Calculated properties

Compound & Space group & Theory & Result \\
\hline
Co2AgAl & P-6m2 & optB88-vdW & density of states within about 0.2 eV of the Fermi level 1.238 states/eV per atom; mean Fermi velocity 2.163 10⁵ m/s; spin polarisation near the Fermi level -49.53 %; largest spin moment on one atom 0.882 μB \\
In & Fm$\bar{3}$m, cubic & LDA & density of states within about 0.2 eV of the Fermi level 0.454 states/eV per atom; mean Fermi velocity 14.60 10⁵ m/s; elastic constant C11 47.37 GPa; elastic constant C12 48.93 GPa; elastic constant C44 9.74 GPa \\
HfNi$_{2}$PtSi$_{4}$ & Pm, monoclinic & SCAN & density of states within about 0.2 eV of the Fermi level 0.387 states/eV per atom \\
ZrMoN2 & R-3m & WC & density of states within about 0.2 eV of the Fermi level 0.532 states/eV per atom \\